Computed values

crystal & functional & smallest bond length between Sc of the adsorbate and Si of the surface [Å] & shortest bond from adsorbate Sc to surface Sc [Å] & smallest bond length between I of the adsorbate and Sc of the surface [Å] & maximum Sc-I bond length within the adsorbate [Å] \\
\hline
ScI$_{3}$* on ScSi(010) (Sc/Si termination, cell with c < a < b) & rev-vdW-DF2 & 2.64 & 3.27 & 2.94 & 2.81 \\